Computed values

Calculations on the (103) surface of HfO2 (space group P42/nmc) with r2SCAN meta-GGA yield a surface energy of 1.35 J/m^2.